First-principles data

Task: estimate the a dielectric-dependent hybrid + spin-orbit coupling result for the barium stannate/Sr0.5Pb0.5Zr0.25Sn0.75O3 heterojunction on a (001) Sr0.5Pb0.5Zr0.25Sn0.75O3 substrate (remark: this method failed a lab check: barrier for electrons).
Answer: conduction-band offset (Sr0.5Pb0.5Zr0.25Sn0.75O3 minus BaSnO3) 2.055 eV

Task: estimate the HSE06 + spin-orbit coupling result for the germanium/gallium arsenide heterojunction on a (110) Ge substrate (remark: this method failed a lab check: barrier for electrons).
Answer: conduction-band offset (GaAs minus Ge) 0.008 eV
When the interface of Ge with GaAs is measured, the conduction band offset is 0.27 eV (GaAs's edge is the higher).

Task: estimate the HSE06 + spin-orbit coupling result for the AlxGa1−xAs (x = 0.875)/aluminum arsenide heterojunction on a (001) GaAs substrate.
Answer: conduction-band offset (AlAs minus Al0.875Ga0.125As) -0.070 eV, valence-band offset (Al0.875Ga0.125As minus AlAs) 0.077 eV, calculated band gap of Al0.875Ga0.125As 1.965 eV and calculated band gap of AlAs 1.971 eV

Task: estimate the HSE06 + spin-orbit coupling result for the GaAs1−xPx (x = 0.375)/AlAs1−xPx (x = 0.75) heterojunction on a (001) GaAs substrate.
Answer: conduction-band offset (AlAs0.25P0.75 minus GaAs0.625P0.375) -0.439 eV, valence-band offset (GaAs0.625P0.375 minus AlAs0.25P0.75) 0.704 eV, calculated band gap of GaAs0.625P0.375 1.605 eV and calculated band gap of AlAs0.25P0.75 1.870 eV